Simulation summary

Crystal & Case & Theory & Remark & A_iso(⁶⁹Ga) [MHz] & ⁶⁹Ga anisotropic hyperfine parameter b (A∥ = a + 2b) [MHz] \\
\hline
beta-gallia & V_{O}–Li_{Ga} center, charge +2, spin 1, on the Ga site with 4 O at a mean 1.84 Å and the O site with 3 Ga at a mean 1.91 Å, about Cs symmetry, nucleus: Ga with 6 O at 1.94 to 2.12 Å, 3.45 Å from the atom with the most spin, mean of 2 alike & HSE06 & the isotropic part lacks core polarization & -6.19 & 0.22 \\
wurtzite gallium(III) nitride & Fe_{Ga}–F_{N} center, charge +1, spin 2, about Cs symmetry, nucleus: Ga with 4 N at 1.94 to 1.95 Å, 3.01 Å from the atom with the most spin, mean of 2 alike & DD-PBE0 on HSE06 geometries & the isotropic part lacks core polarization & 9.20 & 0.92 \\